Simulation summary

tetragonal Ca2BaBr6 (I-42m) by r2SCAN+rVV10 -> volume 36.9 Å³ per atom